Task: estimate the r2SCAN+rVV10 result for a Sn atom (in Cl2Sn; bonded to 2 Cl, and to 2 O of the surface) of the adsorbed product of the step O-H* + O-SnCl3* → (O)2SnCl2* + HCl (earlier: SnCl4 binds at O-H and loses Cl as HCl) on amorphous SiO2 bearing 4.1 OH groups per square nanometer (surface coverage 0.69 nm⁻²) (remark: one small patch, and a learned potential made the glass; the surface is metastable, as it has a lower form; the product may have lower forms).
Answer: minimum Sn–Cl bond length 2.28 Å, longest Sn–Cl bond length 2.29 Å, smallest r(Sn–O) to a substrate atom 1.93 Å, maximum Sn–O bond distance to the substrate 1.94 Å and height relative to the topmost heavy atom of the surface before adsorption 0.2 Å